Computed values

We ran HISS on an O vacancy with added N near the interface of amorphous SiO2 on amorphous InGaZnO4 (model 2) (1.3 Å into the amorphous InGaZnO4 from interface 2) (remark: one site in one model; the glass itself may hold the carrier; includes a wider rearrangement of the stack; the same calculation in HSE06 missed its lab check) and found that its transition level above valence band of amorphous InGaZnO4 (+2/-1) is 2.66 eV.